DFT results

r2SCAN meta-GGA predicts that a neutral missing In atom (VIn) (site 2 of 2) in Ag$_{15}$In$_4$Sb (space group P4/mmm) (40 atoms per supercell) has a density of states within about 0.4 eV of the Fermi level of 0.283 states/eV per atom.
PBEsol+DMFT gives Ti$_4$CrN$_4$ (space group I4/m) a largest lasting moment of a d shell in the paramagnet of 0.904 μB, a largest instantaneous moment of a d shell of 2.156 μB and a mass enhancement of the quasiparticles of 1.619.
r2SCAN meta-GGA predicts that SrCaAuN (space group Cmcm) has a lattice constant a of 3.704 Å, a lattice constant b of 18.95 Å, a lattice constant c of 4.941 Å, a density of 6.487 g/cm³, a mean distance to the nearest neighbour of 2.587 Å and a shortest distance between two atoms of 2.426 Å.
r2SCAN meta-GGA gives a Se substitutional on Te (SeTe) in Ga$_2$S$_2$Te (space group I4$_1$md) (substituted fraction x = 1/6) a substitution energy of -0.35 eV.